r2SCAN+SOC gives the (010) surface of Zr2AlSi2 (C2/c) (10.4 Å film) (remark: doubtful: it includes the strain energy of another functional's geometry) an E_surf of 1.7 J/m2.

BEEF-vdW predicts that the (001) surface of IrPtGe2 (P21/m) (6.2 Å film) (remark: doubtful: it includes the strain energy of another functional's geometry) has an E_surf of 1.3 J/m2.

r²SCAN gives a (100)-oriented surface of Sn2BeMgAs4 (I-4) (t_film = 14.4 Å) an E_surf of 0.8 J/m2.

r²SCAN predicts that the (100) surface of Pb3O4 (Pbam) (10.2 Å film) has an E_surf of 0.3 J/m2.

PET-OMat-S (machine-learned potential) predicts that the (11-20) surface of Ru4RhNi (P3m1) (8.0 Å film) has an E_surf of 2.9 J/m2.

r²SCAN gives a (111)-oriented surface of Sc6Mg2O (Fm-3m) (t_film = 10.4 Å) an E_surf of 1.3 J/m2.

PET-MAD-S 1.6 (machine-learned potential) gives a (11-20)-oriented surface of Zn4RhIrSi2 (P-6m2) (t_film = 4.0 Å) an E_surf of 1.5 J/m2.

GGA-PBEsol gives the (001) surface of BaIrIn2 (Cmcm) (16.1 Å film) an E_surf of 0.9 J/m2.

r2SCAN+SOC gives a (110)-oriented surface of La4Mg3Ge (P4/mmm) (t_film = 8.3 Å) (remark: doubtful: it includes the strain energy of another functional's geometry) an E_surf of 0.8 J/m2.

r²SCAN predicts that a (0001)-oriented surface of In3ZnAg3 (P6_3/mmc) (t_film = 11.1 Å) has an E_surf of 0.8 J/m2.

r2SCAN+rVV10 predicts that a (001)-oriented surface of FeB-type HfSi (Pnma) (t_film = 10.4 Å) (remark: doubtful: it includes the strain energy of another functional's geometry) has an E_surf of 2.7 J/m2.

MEAM (force field) gives a (100)-oriented surface of Ni8Co4Mn (C2/m) (t_film = 3.9 Å) an E_surf of 2.0 J/m2.